{"formula": "MnOF", "sg": "P41212", "xc": "HSE06", "max abs(m) in Mn atomic spheres [μ_B]": 3.38}
{"formula": "PdCo2CsCl8", "sg": "#148", "xc": "HSE06", "max abs(m) in Co atomic spheres [μ_B]": 2.55, "max abs(m) in Pd atomic spheres [μ_B]": 0.53}
{"formula": "CoLaP2", "sg": "#129", "xc": "HSE06", "max abs(m) in Co atomic spheres [μ_B]": 0.77}
{"formula": "Li4RhIrO6", "sg": "C2", "xc": "HSE06", "max abs(m) in Ir atomic spheres [μ_B]": 0.89, "max abs(m) in Rh atomic spheres [μ_B]": 0.14, "max abs(m) in O atomic spheres [μ_B]": 0.11}
{"formula": "TiIn2NaBr6", "sg": "#2", "xc": "HSE06", "max abs(m) in Ti atomic spheres [μ_B]": 0.86}
{"formula": "K2Fe(SO4)2·2H2O", "sg": "#2", "xc": "HSE06", "max abs(m) in Fe atomic spheres [μ_B]": 3.50}
{"formula": "MoTa2Se2S4", "sg": "#156", "xc": "HSE06", "max abs(m) in Ta atomic spheres [μ_B]": 0.38}
{"formula": "Ni(NO3)2·6H2O", "sg": "#2", "xc": "HSE06", "max abs(m) in Ni atomic spheres [μ_B]": 1.74}
{"formula": "FePdTeO6", "sg": "C2", "xc": "HSE06", "max abs(m) in Fe atomic spheres [μ_B]": 3.55}
{"formula": "NiCuCs2Cl6", "sg": "#139", "xc": "HSE06", "max abs(m) in Ni atomic spheres [μ_B]": 1.66, "max abs(m) in Cu atomic spheres [μ_B]": 0.61}
{"formula": "C28H18Br4CuF2N2O2", "sg": "C2", "xc": "HSE06", "max abs(m) in Cu atomic spheres [μ_B]": 0.70}
{"formula": "CaU2O6", "sg": "Immm", "xc": "HSE06", "max abs(m) in U atomic spheres [μ_B]": 0.88}